## NaRu(PO4)2 (space group C2/m)
DFT-r2SCAN results
ρ: 3.47 g/cc
E_hull (compound itself excluded from the hull): 25 meV/atom
cohesive energy per atom: 5.02 eV atom⁻¹

## BaVO2N (space group Cm)
r²SCAN+rVV10 results
ρ: 5.85 g/cc
cohesive energy per atom: 5.92 eV atom⁻¹

## HfIr3B2 (space group P6/mmm)
DFT-PBE results
ρ: 16.48 g/cc
E_hull (compound itself excluded from the hull): 124 meV/atom
cohesive energy per atom: 7.36 eV atom⁻¹
density of states at the Fermi energy: 0.41 per eV per atom

## Mn3Al8O18 (space group R-3)
DFT-r2SCAN results
ρ: 4.43 g/cc
E_hull (compound itself excluded from the hull): 43 meV/atom
cohesive energy per atom: 5.95 eV atom⁻¹

## CoBeB (space group Pna21)
DFT-r2SCAN results
ρ: 5.67 g/cc
cohesive energy per atom: 5.02 eV atom⁻¹
density of states at the Fermi energy: 0.10 per eV per atom

## CsVO2 (space group Pnma)
PBE+U results
ρ: 4.49 g/cc

## Rb2ZnSiS4 (space group I-4)
r²SCAN+rVV10 results
ρ: 3.22 g/cc
E_hull (compound itself excluded from the hull): 49 meV/atom
cohesive energy per atom: 3.74 eV atom⁻¹

## Sc4Hf3Os5 (space group P4/mmm)
DFT-r2SCAN results
ρ: 12.47 g/cc
E_hull (compound itself excluded from the hull): 14 meV/atom
cohesive energy per atom: 6.91 eV atom⁻¹
density of states at the Fermi energy: 0.15 per eV per atom

## Cu3AlS4 (space group I-42m)
r²SCAN+rVV10 results
ρ: 4.06 g/cc
E_hull (compound itself excluded from the hull): 5 meV/atom
cohesive energy per atom: 4.18 eV atom⁻¹
density of states at the Fermi energy: 0.78 per eV per atom

## rock salt GaN (space group Fm-3m)
r²SCAN+rVV10 results
ρ: 7.46 g/cc
E_hull (compound itself excluded from the hull): 447 meV/atom
cohesive energy per atom: 4.18 eV atom⁻¹
expt.: GaN (wurtzite, P63mc): density = 6.1 g/cm³ (300 K), cohesive energy = 4.48 eV per atom

## Si(BO3)Cl (space group P-1)
vdW-DF-cx results
ρ: 1.95 g/cc
E_hull (compound itself excluded from the hull): 33 meV/atom

## Cs4Hf3Se14 (space group C2/c)
r²SCAN+rVV10 results
ρ: 5.42 g/cc
E_hull (compound itself excluded from the hull): -41 meV/atom
cohesive energy per atom: 4.11 eV atom⁻¹

## NaBi4CoO8 (space group P-1), non-spin-polarized
r²SCAN+U results
ρ: 8.30 g/cc

## Ag2SnSe3 (space group Imm2)
r²SCAN+rVV10 results
ρ: 5.79 g/cc
cohesive energy per atom: 3.24 eV atom⁻¹
density of states at the Fermi energy: 0.031 per eV per atom
expt.: Ag2SnSe3 (cubic): density = 7.05 g/cm³ (synthesized at 6.5 GPa and 1000 C, X-ray density)

## Na2SnS3 (space group C2/m)
DFT-PBE results
ρ: 3.29 g/cc
E_hull (compound itself excluded from the hull): -25 meV/atom
cohesive energy per atom: 3.28 eV atom⁻¹
expt.: Na2SnS3 (α (low-temperature), monoclinic, C2/c): density = 3.39 g/cm³ (experimental density)

## LiMn2VO6 (space group R3)
r²SCAN+rVV10 results
ρ: 4.73 g/cc
E_hull (compound itself excluded from the hull): 34 meV/atom
cohesive energy per atom: 5.38 eV atom⁻¹